Formula & Space group & System & Functional & Excess volume of the cell with one added Li atom over the pristine cell [Å³] & ΔM_tot of the cell on adding one Li atom [Bohr magnetons] \\
\hline
O2 Sr1 Zn1 & Pnma & Li_i defect & r²SCAN & 14.1 & 0.00 \\
MgAl6O10 & Cm & interstitial Li & r²SCAN & 7.8 & 0.00 \\